Computed values

According to rev-vdW-DF2, the band of the O-C stretch of CH3 bonded to O (one mode per cell) at the reacting site after the step O-H* + SiMe3(OMe) → O-SiMe2(OMe)* + CH4 on α-cristobalite SiO2(101) with 4.9 single silanols per nm² (1.6 nm² cell) (remark: such values missed their lab check in r2SCAN+rVV10; the product may have lower forms) has a harmonic frequency of 1026 cm-1.